DFT results

Crystal & System & Functional & Remark & Result \\
\hline
elementary step CH₃C(O)O* + * → CH₃CO* + O* on Ir(111) & - & rev-vdW-DF2 & this method missed its lab check & activation barrier from the adsorbed reactant 1.36 eV \\
reaction Ru(C2H5)Cp(CO)2* → Ru(CH3CH)Cp(CO)2* + H* on Ru(0001) precovered with 3.1 C2H5 per nm² & in-plane cell area 1.59 nm² & rev-vdW-DF2 & this method missed its lab check on clean surfaces' barriers; the barrier may be too high, as the path starts above the reactants' lowest state & activation barrier from the adsorbed reactant 0.75 eV; energy of the transition state relative to the gas-phase reactant -1.98 eV; energy of the transition state less that on the clean surface, both relative to the gas 0.54 eV \\